r²SCAN (on a learned potential's structures, which DFT didn't relax again where its forces were small, with any size correction from that potential's own relaxations) run on tristrontium aluminate (Sr3Al2O6) in R-3c, ion: O, by: vacancy, directions: 3 (remark: here with no correction for the supercell's size) finished: activation barrier for oxygen vacancy migration in three dimensions = 1.20 eV
r²SCAN+rVV10 run on Bi2AsTe in R-3m, (10-14) facet finished: vacuum work function = 4.16 eV